Relaxed structures from a DFT study of a Ga vacancy near the interface of pseudomorphic Al0.25Ga0.75N on GaN(0001)

They can include metastable forms and reference structures, such as a clean host or a free molecule. Learned potentials proposed many of the starting structures, and made any amorphous part.

A periodic cell (Al20Ga139N160, charge +3), relaxed in r2SCAN:
319
Lattice="12.7344 0 0 0 11.0283 0 0 0 25.7721" pbc="T T T"
N 3.128 1.808 0.736
N 6.346 1.847 0.694
N 9.527 1.839 0.664
N 12.705 1.822 0.729
N 4.774 4.578 0.694
N 7.96 4.604 0.721
N 11.13 4.594 0.724
N 6.354 7.349 0.661
N 3.18 7.351 0.718
N 9.541 7.358 0.717
N 12.714 7.351 0.679
N 1.57 10.095 0.724
N 4.758 10.108 0.719
N 7.944 10.11 0.713
N 11.12 10.106 0.719
N 1.578 4.586 0.884
Ga 4.763 0.934 1.342
Ga 7.945 0.924 1.337
Ga 11.102 0.914 1.349
Ga 3.182 3.669 1.328
Ga 9.541 3.667 1.347
Ga 12.712 3.665 1.334
Ga 1.567 6.437 1.319
Ga 4.773 6.423 1.338
Ga 7.951 6.439 1.348
Ga 11.131 6.433 1.348
Ga 1.538 0.892 1.394
Ga 6.373 3.681 1.357
Ga 3.144 9.177 1.377
Ga 6.379 9.171 1.36
Ga 9.536 9.189 1.358
Ga 12.704 9.175 1.351
N 1.568 0.907 3.327
N 4.762 0.914 3.288
N 7.942 0.919 3.29
N 11.119 0.915 3.301
N 3.177 3.669 3.301
N 6.358 3.674 3.3
N 9.537 3.67 3.3
N 12.717 3.668 3.312
N 1.577 6.437 3.302
N 4.768 6.428 3.29
N 7.944 6.435 3.299
N 11.128 6.432 3.303
N 3.17 9.188 3.311
N 6.352 9.184 3.298
N 9.533 9.189 3.306
N 12.716 9.185 3.304
Ga 3.169 1.827 3.937
Ga 6.355 1.835 3.936
Ga 9.531 1.835 3.941
Ga 12.707 1.828 3.946
Ga 1.579 4.593 3.925
Ga 4.77 4.594 3.936
Ga 7.95 4.595 3.936
Ga 11.123 4.594 3.936
Ga 3.177 7.345 3.936
Ga 6.356 7.347 3.942
Ga 12.716 7.35 3.94
Ga 9.535 7.352 3.94
Ga 4.764 10.107 3.94
Ga 7.945 10.111 3.938
Ga 11.124 10.106 3.941
Ga 1.571 10.095 3.954
N 3.175 1.836 5.888
N 6.357 1.835 5.886
N 9.538 1.835 5.892
N 12.721 1.836 5.896
N 1.583 4.591 5.884
N 4.766 4.592 5.887
N 7.95 4.593 5.888
N 11.134 4.592 5.89
N 3.175 7.348 5.888
N 6.357 7.349 5.89
N 9.542 7.35 5.891
N 12.726 7.348 5.893
N 1.582 10.103 5.899
N 4.766 10.107 5.888
N 7.948 10.107 5.888
N 11.133 10.107 5.893
Ga 1.583 0.916 6.528
Ga 4.769 0.916 6.529
Ga 7.948 0.915 6.53
Ga 11.129 0.915 6.532
Ga 3.176 3.674 6.527
Ga 6.361 3.672 6.528
Ga 9.54 3.672 6.528
Ga 12.726 3.675 6.53
Ga 1.585 6.429 6.528
Ga 4.769 6.429 6.529
Ga 7.951 6.43 6.529
Ga 11.132 6.43 6.528
Ga 3.177 9.186 6.531
Ga 6.359 9.188 6.529
Ga 9.54 9.188 6.53
Ga 12.723 9.187 6.533
N 1.585 0.918 8.479
N 4.768 0.917 8.478
N 7.951 0.917 8.479
N 11.136 0.917 8.481
N 3.177 3.674 8.477
N 6.361 3.674 8.48
N 9.545 3.675 8.478
N 12.729 3.675 8.482
N 1.586 6.43 8.478
N 4.768 6.431 8.478
N 7.953 6.432 8.479
N 11.136 6.431 8.479
N 3.178 9.187 8.482
N 6.36 9.189 8.479
N 9.543 9.189 8.482
N 12.727 9.187 8.482
Ga 3.176 1.836 9.119
Ga 6.359 1.835 9.121
Ga 9.542 1.836 9.119
Ga 12.727 1.835 9.121
Ga 1.586 4.594 9.122
Ga 4.767 4.594 9.121
Ga 7.953 4.595 9.12
Ga 11.134 4.594 9.121
Ga 3.177 7.348 9.122
Ga 9.543 7.35 9.121
Ga 12.727 7.349 9.12
Ga 6.36 7.351 9.119
Ga 1.583 10.107 9.121
Ga 4.769 10.108 9.121
Ga 7.95 10.108 9.122
Ga 11.135 10.107 9.122
N -0.001 1.834 11.071
N 3.182 1.837 11.066
N 6.366 1.834 11.071
N 9.55 1.837 11.066
N 1.594 4.595 11.071
N 4.772 4.596 11.071
N 7.961 4.595 11.07
N 11.14 4.596 11.071
N 3.183 7.348 11.071
N 9.551 7.348 11.071
N 0 7.35 11.067
N 6.366 7.351 11.066
N 1.588 10.109 11.071
N 4.777 10.109 11.071
N 7.956 10.109 11.072
N 11.144 10.109 11.072
Ga 1.594 0.918 11.716
Ga 4.775 0.918 11.715
Ga 7.961 0.918 11.715
Ga 11.142 0.918 11.715
Ga 0.001 3.675 11.703
Ga 3.185 3.673 11.715
Ga 6.369 3.675 11.703
Ga 9.552 3.673 11.715
Ga 1.592 6.433 11.716
Ga 4.778 6.434 11.716
Ga 7.958 6.433 11.715
Ga 11.145 6.433 11.717
Ga 0 9.186 11.715
Ga 3.185 9.188 11.704
Ga 6.368 9.187 11.715
Ga 9.551 9.189 11.705
N 0.004 3.676 13.644
N 6.372 3.677 13.644
N 3.187 9.189 13.646
N 9.554 9.19 13.647
N 1.625 0.935 13.67
N 4.748 0.935 13.669
N 7.993 0.936 13.668
N 11.115 0.935 13.668
N 3.187 3.64 13.668
N 9.556 3.64 13.668
N 1.565 6.451 13.67
N 4.809 6.452 13.67
N 7.932 6.452 13.668
N 11.177 6.45 13.67
N 0.002 9.153 13.67
N 6.37 9.155 13.669
Ga 0.001 1.839 14.286
Al 3.187 1.837 14.274
Ga 6.371 1.838 14.284
Al 9.554 1.838 14.273
Ga 1.594 4.595 14.287
Ga 4.779 4.596 14.284
Ga 7.964 4.596 14.285
Ga 11.147 4.594 14.289
Al 0.003 7.35 14.277
Ga 3.186 7.352 14.291
Al 6.37 7.353 14.276
Ga 9.554 7.352 14.289
Ga 1.594 10.105 14.287
Ga 4.777 10.107 14.288
Ga 7.961 10.108 14.289
Ga 11.145 10.108 14.289
N 3.189 1.837 16.167
N 9.559 1.839 16.165
N 0.003 1.876 16.239
N 6.377 1.875 16.237
N 1.569 4.578 16.239
N 4.816 4.581 16.236
N 7.942 4.582 16.238
N 11.185 4.577 16.243
N 0.009 7.35 16.171
N 3.189 7.388 16.247
N 6.375 7.356 16.169
N 9.56 7.389 16.242
N 1.629 10.085 16.241
N 4.75 10.089 16.242
N 7.995 10.091 16.244
N 11.12 10.091 16.244
Ga 1.597 0.917 16.828
Ga 4.781 0.922 16.833
Ga 7.975 0.923 16.84
Ga 11.143 0.923 16.844
Al 0.012 3.677 16.843
Ga 3.193 3.673 16.833
Al 6.38 3.68 16.829
Ga 9.562 3.669 16.841
Ga 1.594 6.433 16.849
Ga 4.79 6.439 16.842
Ga 7.962 6.44 16.843
Ga 11.156 6.436 16.844
Ga 0.006 9.18 16.846
Al 3.191 9.19 16.846
Ga 6.372 9.186 16.85
Al 9.558 9.191 16.842
N 0.021 3.677 18.741
N 6.39 3.686 18.718
N 3.194 9.194 18.747
N 9.558 9.194 18.735
N 1.617 0.925 18.779
N 4.758 0.942 18.791
N 8.006 0.94 18.797
N 11.117 0.937 18.804
N 3.201 3.641 18.789
N 9.57 3.639 18.799
N 1.572 6.444 18.813
N 4.82 6.458 18.8
N 7.937 6.462 18.801
N 11.185 6.452 18.802
N 0.006 9.146 18.807
N 6.369 9.161 18.816
Al 3.176 1.829 19.343
Ga 0.007 1.842 19.396
Al 9.562 1.841 19.402
Ga 6.387 1.857 19.378
Ga 1.612 4.584 19.413
Ga 4.805 4.594 19.382
Ga 7.977 4.601 19.391
Ga 11.166 4.593 19.399
Al 0.01 7.344 19.404
Ga 3.195 7.355 19.404
Al 6.377 7.356 19.403
Ga 9.563 7.363 19.403
Ga 1.598 10.103 19.403
Ga 4.776 10.121 19.409
Ga 7.974 10.112 19.401
Ga 11.145 10.105 19.404
N 3.144 1.81 21.208
N 9.557 1.844 21.298
N 6.388 1.903 21.336
N 4.845 4.577 21.341
N 7.97 4.597 21.347
N 0.012 7.338 21.296
N 6.374 7.361 21.301
N 0.003 1.869 21.36
N 1.619 4.551 21.406
N 11.207 4.581 21.361
N 3.202 7.392 21.368
N 9.566 7.4 21.364
N 1.622 10.079 21.372
N 4.744 10.135 21.41
N 7.993 10.098 21.368
N 11.115 10.09 21.367
Ga 1.589 0.911 21.949
Ga 4.753 1.007 21.881
Ga 3.25 3.604 21.902
Al 6.421 3.703 21.948
Ga 4.79 6.426 21.95
Ga 6.37 9.195 21.945
Ga 7.964 0.934 21.95
Ga 11.139 0.923 21.962
Al 0.031 3.673 21.973
Ga 9.583 3.678 21.961
Ga 1.601 6.415 21.984
Ga 7.974 6.449 21.956
Ga 11.158 6.436 21.967
Al 3.182 9.193 21.959
Al 9.554 9.198 21.965
Ga 12.731 9.166 21.965
N 4.606 1.628 23.767
N 3.771 3.112 23.758
N 12.6 3.579 23.831
N 6.515 3.757 23.844
N 1.548 0.888 23.928
N 7.949 0.947 23.92
N 11.067 0.919 23.924
N 9.58 3.641 23.925
N 4.805 6.407 23.925
N 7.949 6.481 23.919
N 11.162 6.454 23.932
N 1.538 6.616 23.878
N 6.364 9.138 23.922
N 12.697 9.143 23.928
N 3.163 9.186 23.869
N 9.529 9.204 23.864
Al 9.531 1.845 24.535
Ga 6.405 1.964 24.521
Ga 4.895 4.547 24.523
Ga 8.04 4.643 24.542
Ga 11.179 4.608 24.545
Ga 3.164 7.27 24.545
Al 6.383 7.306 24.534
Ga 9.557 7.377 24.533
Ga 1.542 10.066 24.545
Ga 7.957 10.123 24.538
Ga 11.114 10.102 24.539
Ga 12.681 1.825 24.55
Al 12.706 7.34 24.551
Ga 4.754 9.795 24.636
Al 2.976 1.755 24.68

A periodic cell (Al20Ga139N160, charge +4, net moment 1 μB), relaxed in r2SCAN:
319
Lattice="12.7344 0 0 0 11.0283 0 0 0 25.7721" pbc="T T T"
N 1.415 4.173 0.206
N 6.348 7.345 0.649
N 3.172 1.788 0.661
N 6.351 1.835 0.704
N 9.527 1.835 0.665
N 12.692 1.773 0.72
N 4.744 4.596 0.666
N 7.92 4.591 0.696
N 11.074 4.602 0.738
N 9.531 7.348 0.705
N 12.697 7.344 0.661
N 3.183 7.351 0.694
N 1.579 10.088 0.701
N 4.773 10.104 0.692
N 7.946 10.104 0.701
N 11.108 10.094 0.699
Ga 3.197 3.618 1.257
Ga 1.554 0.884 1.388
Ga 4.801 0.896 1.378
Ga 7.952 0.907 1.356
Ga 11.071 0.885 1.372
Ga 6.37 3.648 1.377
Ga 12.57 3.596 1.35
Ga 9.489 3.653 1.372
Ga 7.938 6.433 1.353
Ga 11.1 6.437 1.384
Ga 4.777 6.457 1.374
Ga 1.562 6.737 1.427
Ga 3.194 9.228 1.37
Ga 6.369 9.178 1.355
Ga 9.52 9.177 1.367
Ga 12.688 9.22 1.363
N 3.138 3.683 3.185
N 1.573 0.91 3.299
N 4.755 0.918 3.295
N 7.939 0.917 3.293
N 11.117 0.914 3.3
N 6.337 3.673 3.293
N 9.522 3.668 3.301
N 12.716 3.674 3.253
N 1.57 6.434 3.275
N 4.76 6.43 3.288
N 7.937 6.429 3.289
N 11.122 6.433 3.306
N 3.168 9.185 3.295
N 6.348 9.184 3.29
N 9.532 9.186 3.301
N 12.717 9.184 3.293
Ga 3.163 1.839 3.936
Ga 1.566 4.582 3.924
Ga 4.746 4.59 3.932
Ga 6.354 1.832 3.961
Ga 9.524 1.832 3.967
Ga 12.709 1.827 3.953
Ga 7.936 4.598 3.96
Ga 11.112 4.594 3.953
Ga 3.189 7.356 3.969
Ga 6.36 7.352 3.961
Ga 9.522 7.353 3.962
Ga 12.689 7.358 3.977
Ga 1.575 10.099 3.966
Ga 4.766 10.105 3.962
Ga 7.941 10.107 3.957
Ga 11.117 10.105 3.964
N 3.168 1.847 5.867
N 6.353 1.837 5.89
N 9.535 1.835 5.897
N 12.72 1.84 5.881
N 1.577 4.594 5.855
N 4.75 4.59 5.865
N 7.941 4.594 5.892
N 11.13 4.591 5.883
N 3.168 7.35 5.889
N 9.535 7.35 5.895
N 6.351 7.35 5.891
N 12.723 7.35 5.896
N 1.579 10.108 5.893
N 4.76 10.109 5.892
N 7.944 10.107 5.892
N 11.131 10.107 5.895
Ga 1.579 0.923 6.538
Ga 4.76 0.922 6.54
Ga 7.944 0.916 6.549
Ga 11.128 0.918 6.547
Ga 3.166 3.677 6.539
Ga 6.348 3.675 6.541
Ga 9.534 3.674 6.545
Ga 12.721 3.676 6.54
Ga 1.579 6.428 6.543
Ga 4.763 6.427 6.542
Ga 7.944 6.432 6.549
Ga 11.125 6.429 6.547
Ga 6.354 9.19 6.548
Ga 9.536 9.189 6.55
Ga 3.171 9.191 6.552
Ga 12.721 9.192 6.553
N 1.585 0.921 8.478
N 4.764 0.921 8.48
N 7.949 0.92 8.488
N 11.136 0.92 8.485
N 3.173 3.678 8.476
N 6.355 3.678 8.483
N 9.542 3.678 8.484
N 12.729 3.678 8.481
N 1.584 6.43 8.48
N 4.766 6.431 8.48
N 7.95 6.434 8.487
N 11.135 6.433 8.485
N 3.175 9.189 8.49
N 6.358 9.191 8.487
N 9.543 9.191 8.49
N 12.727 9.19 8.489
Ga 3.175 1.84 9.128
Ga 6.357 1.838 9.131
Ga 9.543 1.839 9.129
Ga 12.728 1.838 9.13
Ga 1.585 4.595 9.133
Ga 4.765 4.595 9.132
Ga 7.951 4.596 9.131
Ga 11.134 4.596 9.131
Ga 3.176 7.349 9.132
Ga 6.358 7.352 9.13
Ga 9.543 7.352 9.132
Ga 12.727 7.351 9.13
Ga 1.583 10.113 9.132
Ga 4.769 10.113 9.131
Ga 7.95 10.111 9.133
Ga 11.136 10.111 9.133
N -0.001 1.839 11.08
N 3.181 1.842 11.075
N 6.364 1.838 11.081
N 9.549 1.84 11.074
N 1.593 4.598 11.082
N 4.769 4.598 11.082
N 7.959 4.597 11.08
N 11.14 4.598 11.08
N 0 7.354 11.075
N 3.181 7.35 11.081
N 6.364 7.353 11.076
N 9.55 7.351 11.08
N 1.588 10.115 11.08
N 4.775 10.115 11.08
N 7.955 10.113 11.081
N 11.143 10.113 11.081
Ga 1.592 0.924 11.719
Ga 4.771 0.924 11.719
Ga 7.96 0.923 11.717
Ga 11.14 0.923 11.717
Ga -0.001 3.678 11.709
Ga 3.182 3.676 11.722
Ga 6.366 3.679 11.708
Ga 9.55 3.676 11.716
Ga 1.588 6.435 11.72
Ga 4.776 6.435 11.719
Ga 7.957 6.436 11.716
Ga 11.143 6.436 11.717
Ga 3.182 9.193 11.704
Ga 6.366 9.191 11.716
Ga 9.55 9.192 11.707
Ga 12.733 9.191 11.717
N 1.628 0.942 13.683
N 4.747 0.942 13.683
N 7.996 0.942 13.679
N 11.116 0.941 13.679
N 3.188 3.644 13.688
N 9.556 3.644 13.678
N 0.006 3.68 13.661
N 6.371 3.681 13.66
N 1.564 6.452 13.684
N 4.811 6.453 13.683
N 7.934 6.454 13.678
N 11.177 6.454 13.678
N 0.003 9.158 13.679
N 3.187 9.194 13.653
N 6.372 9.159 13.677
N 9.556 9.194 13.655
Ga 0.003 1.841 14.283
Al 3.188 1.842 14.279
Ga 6.374 1.841 14.281
Al 9.557 1.843 14.274
Ga 1.596 4.598 14.288
Ga 4.781 4.598 14.287
Ga 7.968 4.6 14.282
Ga 11.146 4.6 14.283
Al 0.001 7.356 14.272
Ga 3.188 7.358 14.278
Al 6.376 7.357 14.268
Ga 9.557 7.356 14.283
Ga 1.595 10.113 14.28
Ga 4.781 10.112 14.278
Ga 7.965 10.113 14.281
Ga 11.146 10.114 14.283
N 3.192 1.845 16.194
N 9.563 1.846 16.179
N 6.38 1.877 16.249
N 11.184 4.582 16.25
N 0.004 7.357 16.175
N 3.194 7.396 16.247
N 6.383 7.358 16.171
N 1.63 10.097 16.249
N 4.756 10.096 16.246
N 8.002 10.097 16.247
N 0.007 1.878 16.252
N 1.573 4.581 16.27
N 4.816 4.58 16.268
N 7.945 4.582 16.25
N 9.563 7.392 16.251
N 11.12 10.1 16.25
Ga 1.596 0.923 16.831
Ga 4.789 0.922 16.824
Ga 7.98 0.925 16.831
Ga 11.146 0.927 16.839
Al 0.002 3.677 16.829
Ga 3.195 3.674 16.835
Al 6.391 3.677 16.823
Ga 9.567 3.676 16.84
Ga 7.968 6.441 16.832
Ga 11.155 6.437 16.838
Ga 1.594 6.453 16.82
Ga 4.796 6.453 16.816
Ga 0.005 9.191 16.829
Al 3.193 9.201 16.825
Ga 6.382 9.191 16.828
Al 9.562 9.194 16.831
N 0.007 3.677 18.742
N 6.403 3.677 18.734
N 3.196 9.203 18.731
N 9.566 9.194 18.736
N 1.625 0.938 18.814
N 4.765 0.938 18.803
N 8.011 0.946 18.805
N 11.128 0.948 18.819
N 9.579 3.646 18.821
N 11.189 6.446 18.817
N 1.571 6.475 18.801
N 4.83 6.474 18.796
N 7.945 6.456 18.806
N 0.007 9.159 18.803
N 6.386 9.162 18.801
N 3.201 3.647 18.88
Al 3.197 1.798 19.35
Ga 1.561 4.629 19.326
Ga 4.848 4.627 19.32
Ga 6.391 1.842 19.381
Al 9.566 1.845 19.395
Ga 0.008 1.852 19.404
Ga 7.989 4.602 19.39
Ga 11.168 4.595 19.416
Al 0.001 7.366 19.383
Ga 3.203 7.376 19.366
Al 6.397 7.368 19.381
Ga 9.567 7.364 19.389
Ga 1.602 10.101 19.381
Ga 4.791 10.105 19.379
Ga 7.983 10.114 19.383
Ga 11.146 10.114 19.386
N 3.194 1.821 21.298
N 9.567 1.847 21.299
N 0.007 7.359 21.285
N 3.211 7.404 21.344
N 6.394 7.361 21.286
N 0.025 1.904 21.412
N 6.382 1.881 21.361
N 1.584 4.609 21.373
N 4.854 4.599 21.362
N 7.96 4.579 21.371
N 11.241 4.565 21.429
N 9.573 7.39 21.367
N 1.634 10.088 21.363
N 4.758 10.098 21.359
N 8.01 10.1 21.357
N 11.121 10.102 21.363
Ga 3.215 3.692 21.474
Ga 1.594 0.904 21.937
Ga 4.805 0.919 21.93
Ga 7.985 0.924 21.948
Ga 11.142 0.928 21.943
Al 6.408 3.672 21.934
Ga 7.978 6.442 21.945
Ga 1.608 6.474 21.905
Ga 4.806 6.471 21.915
Al 3.2 9.201 21.939
Ga 6.393 9.196 21.931
Al 9.562 9.194 21.948
Ga 12.732 9.188 21.937
Al 0.079 3.691 22.001
Ga 9.586 3.67 21.955
Ga 11.164 6.441 21.957
N 6.392 3.666 23.844
N 1.56 6.716 23.836
N 1.599 0.892 23.914
N 4.75 0.948 23.905
N 11.101 0.946 23.916
N 7.996 0.952 23.918
N 9.606 3.634 23.929
N 7.931 6.45 23.919
N 11.177 6.441 23.932
N 4.832 6.492 23.897
N 3.2 9.203 23.853
N 6.39 9.168 23.903
N 9.547 9.189 23.852
N 12.707 9.151 23.913
N 0.186 3.722 24.055
Ga 6.384 1.833 24.54
Al 9.546 1.84 24.545
Ga 8.029 4.604 24.526
Ga 3.222 7.379 24.527
Al 6.417 7.401 24.529
Ga 9.545 7.366 24.53
Al 12.673 7.376 24.544
Ga 1.57 10.027 24.523
Ga 4.812 10.073 24.519
Ga 7.977 10.123 24.526
Ga 11.11 10.102 24.524
Al 3.164 1.457 24.643
Ga 12.711 1.711 24.581
Ga 11.134 4.631 24.594
Ga 5.11 4.788 24.609
N 1.397 3.973 24.722

A periodic cell (Al20Ga139N160, charge +2, net moment 1 μB), relaxed in r2SCAN:
319
Lattice="12.7344 0 0 0 11.0283 0 0 0 25.7721" pbc="T T T"
N 1.46 4.395 0.41
N 12.692 7.341 0.642
N 3.164 1.788 0.683
N 6.347 1.828 0.715
N 9.529 1.831 0.676
N 12.697 1.775 0.74
N 4.737 4.577 0.677
N 7.924 4.587 0.705
N 11.098 4.589 0.747
N 3.167 7.325 0.683
N 6.347 7.342 0.653
N 9.527 7.345 0.709
N 1.576 10.081 0.7
N 4.758 10.095 0.707
N 7.943 10.103 0.709
N 11.114 10.088 0.714
Ga 1.542 6.413 1.199
Ga 3.132 3.632 1.267
Ga 7.936 6.432 1.347
Ga 4.754 6.453 1.349
Ga 3.163 9.166 1.347
Ga 6.357 9.176 1.348
Ga 12.708 9.165 1.34
Ga 1.55 0.87 1.382
Ga 4.779 0.89 1.373
Ga 7.951 0.908 1.354
Ga 11.09 0.882 1.368
Ga 6.358 3.648 1.372
Ga 12.635 3.605 1.356
Ga 9.51 3.656 1.363
Ga 11.119 6.438 1.356
Ga 9.527 9.176 1.361
N 3.146 3.662 3.213
N 1.566 6.379 3.183
N 1.573 0.896 3.306
N 4.754 0.903 3.301
N 7.938 0.907 3.298
N 11.114 0.899 3.308
N 6.34 3.662 3.297
N 9.522 3.658 3.303
N 12.712 3.653 3.28
N 4.76 6.415 3.278
N 7.935 6.42 3.291
N 11.119 6.42 3.295
N 3.163 9.166 3.288
N 6.348 9.174 3.291
N 9.529 9.176 3.303
N 12.718 9.167 3.286
Ga 3.161 1.827 3.929
Ga 12.709 1.814 3.947
Ga 1.566 4.576 3.915
Ga 4.742 4.578 3.919
Ga 7.936 4.587 3.947
Ga 11.116 4.583 3.938
Ga 3.148 7.318 3.901
Ga 6.349 7.339 3.944
Ga 9.529 7.34 3.945
Ga 12.725 7.322 3.91
Ga 1.573 10.08 3.945
Ga 4.754 10.085 3.943
Ga 7.94 10.095 3.946
Ga 11.125 10.085 3.947
Ga 6.35 1.821 3.95
Ga 9.527 1.822 3.956
N 3.168 1.833 5.872
N 6.351 1.827 5.89
N 9.535 1.825 5.897
N 12.719 1.826 5.886
N 1.577 4.581 5.86
N 4.752 4.579 5.865
N 7.94 4.584 5.889
N 11.128 4.581 5.881
N 3.16 7.332 5.854
N 6.349 7.34 5.886
N 9.535 7.34 5.889
N 12.728 7.333 5.862
N 1.578 10.095 5.886
N 4.758 10.096 5.886
N 7.943 10.098 5.891
N 11.13 10.094 5.89
Ga 1.579 0.907 6.526
Ga 4.758 0.908 6.528
Ga 7.943 0.907 6.538
Ga 11.128 0.904 6.535
Ga 3.165 3.666 6.526
Ga 6.347 3.666 6.53
Ga 9.535 3.666 6.533
Ga 12.72 3.665 6.527
Ga 1.577 6.417 6.522
Ga 4.753 6.419 6.517
Ga 7.943 6.423 6.534
Ga 11.132 6.422 6.522
Ga 3.168 9.17 6.523
Ga 6.351 9.179 6.533
Ga 9.536 9.178 6.535
Ga 12.722 9.171 6.525
N 1.584 0.912 8.475
N 4.764 0.913 8.476
N 7.948 0.913 8.484
N 11.135 0.912 8.482
N 3.173 3.67 8.473
N 6.354 3.671 8.48
N 9.541 3.671 8.481
N 12.727 3.67 8.477
N 1.583 6.423 8.47
N 4.763 6.425 8.468
N 7.949 6.427 8.481
N 11.136 6.427 8.472
N 3.174 9.178 8.475
N 6.357 9.183 8.48
N 9.541 9.184 8.484
N 12.726 9.18 8.474
Ga 3.174 1.832 9.118
Ga 6.356 1.831 9.122
Ga 9.543 1.832 9.12
Ga 12.727 1.831 9.12
Ga 1.584 4.589 9.12
Ga 4.763 4.59 9.119
Ga 7.95 4.589 9.121
Ga 11.134 4.59 9.118
Ga 3.174 7.342 9.118
Ga 6.356 7.345 9.116
Ga 9.544 7.344 9.119
Ga 12.727 7.344 9.116
Ga 1.583 10.102 9.115
Ga 4.766 10.103 9.118
Ga 7.949 10.103 9.123
Ga 11.137 10.102 9.12
N 3.181 1.838 11.069
N 6.364 1.835 11.076
N 9.549 1.837 11.07
N 12.733 1.835 11.074
N 1.592 4.595 11.074
N 4.769 4.595 11.074
N 7.958 4.595 11.075
N 11.139 4.595 11.073
N 3.181 7.347 11.073
N 6.363 7.35 11.068
N 9.549 7.348 11.073
N -0.001 7.35 11.067
N 1.587 10.11 11.071
N 4.774 10.111 11.072
N 7.954 10.11 11.076
N 11.143 10.109 11.074
Ga 1.592 0.919 11.712
Ga 4.771 0.92 11.713
Ga 7.959 0.92 11.713
Ga 11.139 0.919 11.711
Ga 3.181 3.674 11.715
Ga 6.365 3.676 11.703
Ga 9.55 3.674 11.711
Ga 12.733 3.676 11.702
Ga 1.588 6.433 11.712
Ga 4.775 6.433 11.712
Ga 7.956 6.433 11.71
Ga 11.142 6.433 11.711
Ga 3.181 9.19 11.697
Ga 6.365 9.188 11.709
Ga 9.55 9.189 11.701
Ga 12.733 9.188 11.71
N 3.186 9.196 13.647
N 1.627 0.943 13.677
N 4.747 0.943 13.678
N 7.996 0.943 13.675
N 11.116 0.943 13.674
N 3.188 3.645 13.681
N 9.556 3.645 13.674
N 0.005 3.681 13.653
N 6.371 3.682 13.655
N 1.564 6.454 13.676
N 4.811 6.454 13.677
N 7.934 6.455 13.673
N 11.177 6.455 13.672
N 0.003 9.16 13.673
N 6.371 9.16 13.671
N 9.555 9.195 13.65
Ga 0.003 1.843 14.285
Al 3.187 1.844 14.279
Ga 6.374 1.843 14.283
Al 9.557 1.845 14.276
Ga 1.596 4.599 14.288
Ga 4.78 4.599 14.288
Ga 7.968 4.601 14.284
Ga 11.147 4.601 14.284
Al 0.002 7.358 14.271
Ga 3.188 7.359 14.279
Al 6.375 7.358 14.269
Ga 9.557 7.358 14.285
Ga 1.595 10.114 14.282
Ga 4.78 10.113 14.28
Ga 7.965 10.114 14.283
Ga 11.146 10.116 14.285
N 0.008 1.885 16.249
N 3.191 1.85 16.188
N 6.38 1.883 16.247
N 9.564 1.851 16.178
N 7.946 4.587 16.249
N 11.185 4.587 16.247
N 0.005 7.362 16.17
N 3.193 7.402 16.241
N 6.382 7.364 16.168
N 9.564 7.397 16.248
N 1.63 10.103 16.245
N 4.755 10.101 16.243
N 8.002 10.102 16.245
N 11.12 10.106 16.248
N 1.573 4.587 16.261
N 4.816 4.586 16.262
Ga 1.597 0.929 16.842
Ga 4.786 0.929 16.833
Ga 7.98 0.932 16.841
Al 0.005 3.684 16.838
Ga 3.193 3.681 16.846
Al 6.39 3.684 16.832
Ga 7.968 6.447 16.841
Ga 11.158 6.442 16.849
Ga 1.594 6.457 16.83
Ga 4.794 6.458 16.827
Ga 0.005 9.195 16.839
Al 3.192 9.205 16.833
Ga 6.38 9.196 16.836
Al 9.562 9.2 16.839
Ga 11.148 0.934 16.851
Ga 9.569 3.682 16.851
N 0.011 3.688 18.742
N 6.402 3.687 18.736
N 3.196 9.21 18.73
N 9.567 9.204 18.737
N 4.762 0.95 18.804
N 1.625 0.95 18.817
N 8.012 0.956 18.808
N 11.131 0.96 18.822
N 9.582 3.657 18.825
N 1.57 6.482 18.795
N 4.829 6.481 18.796
N 7.945 6.466 18.807
N 11.19 6.454 18.817
N 0.008 9.168 18.801
N 6.384 9.172 18.802
N 3.199 3.658 18.864
Ga 4.841 4.634 19.339
Al 3.195 1.817 19.366
Ga 0.011 1.871 19.431
Ga 6.389 1.853 19.397
Al 9.569 1.855 19.411
Ga 1.562 4.643 19.364
Ga 7.99 4.612 19.406
Ga 11.177 4.603 19.441
Al 0.007 7.373 19.403
Ga 3.197 7.382 19.394
Al 6.394 7.377 19.394
Ga 9.571 7.374 19.404
Ga 1.603 10.11 19.399
Ga 4.786 10.115 19.395
Ga 7.984 10.123 19.398
Ga 11.15 10.124 19.404
N 3.193 1.841 21.304
N 9.568 1.861 21.307
N 0.007 7.371 21.283
N 3.212 7.416 21.345
N 6.394 7.374 21.29
N 0.026 1.927 21.424
N 6.381 1.895 21.369
N 1.584 4.627 21.373
N 4.853 4.608 21.364
N 7.963 4.591 21.378
N 11.251 4.575 21.439
N 9.572 7.405 21.369
N 1.634 10.102 21.364
N 4.757 10.117 21.363
N 8.008 10.113 21.363
N 11.121 10.119 21.367
Ga 3.206 3.713 21.522
Ga 4.799 6.488 21.935
Ga 6.387 9.21 21.949
Ga 1.591 0.915 21.962
Ga 4.796 0.936 21.957
Ga 7.986 0.939 21.966
Ga 11.148 0.943 21.973
Al 6.409 3.687 21.952
Ga 9.597 3.685 21.98
Ga 1.603 6.502 22.029
Ga 7.978 6.459 21.962
Ga 11.174 6.459 21.975
Ga -0.001 9.191 21.964
Al 3.198 9.209 21.963
Al 9.565 9.209 21.964
Al 0.099 3.717 22.065
N 1.595 0.903 23.92
N 4.728 0.993 23.923
N 7.993 0.971 23.929
N 11.104 0.968 23.933
N 6.393 3.687 23.856
N 9.623 3.656 23.944
N 4.834 6.506 23.898
N 7.932 6.469 23.926
N 11.178 6.467 23.931
N 1.553 6.632 23.887
N 3.212 9.23 23.857
N 6.381 9.19 23.913
N 9.544 9.209 23.86
N 12.689 9.185 23.919
N 0.215 3.722 24.115
Ga 8.038 4.621 24.535
Al 0.012 7.368 24.509
Ga 3.145 7.359 24.5
Al 6.403 7.413 24.533
Ga 9.562 7.379 24.534
Ga 1.572 10.033 24.521
Ga 4.786 10.096 24.534
Ga 7.975 10.134 24.534
Ga 11.121 10.121 24.537
Ga 12.726 1.777 24.59
Ga 6.374 1.851 24.55
Al 9.555 1.857 24.556
Ga 11.199 4.653 24.598
Ga 5.089 4.803 24.62
Al 3.128 1.545 24.652
N 1.486 3.995 24.798
